First-principles data

Within DFT (r2SCAN), Ag substituting for Al (Ag_Al) in Al7InN8 in #8 (ordered-alloy cell, site 2a, N coordination number 4, mean interatomic distance to these N atoms 1.91 Å) is found to have a Bader charge of the Ag atom (defect charge -2) of 0.32 e.